{"compound": "α-cristobalite SiO2(101) at a coverage of 4.9 NH2 nm⁻²", "system": "band of the antisymmetric N-H stretch of weakly hydrogen-bonded NH2 bonded to Si (2 modes per cell) at the reacting site after the step N-H* + HfCl4 → N-HfCl3* + HCl, 1.6 nm² cell", "method": "DFT-PBEsol", "remark": "such values missed their lab check in r2SCAN+rVV10; one of several forms of this termination; the product may have lower forms", "harmonic freq. (intensity-weighted avg.) [1/cm]": 3498}
{"compound": "β-Si3N4(0001) (OH: 6.0 nm⁻², NH: 6.0 nm⁻²)", "system": "band of the bend of NH bonded to two Si (the higher in wavenumber of 2 such; one mode per cell) at the reacting site before the step O-H* + SiMe3(NMe2) → O-SiMe3* + HNMe2, 1.5 nm² cell", "method": "DFT-PBEsol", "remark": "such values missed their lab check in r2SCAN+rVV10", "vibrational frequency in the harmonic approximation [1/cm]": 1164}
{"compound": "clean (2 × 1) Si(001) surface", "system": "band of the scissor of NH2 bonded to Ge (one mode per cell) at the reacting site after the step NH3(g) → NH2* + H* (at neighbouring atoms of two dimers in one row (bare Ge and bare Ge)), 2.4 nm² cell", "method": "rev-vdW-DF2", "remark": "the product may have lower forms", "vibrational frequency in the harmonic approximation [1/cm]": 1511}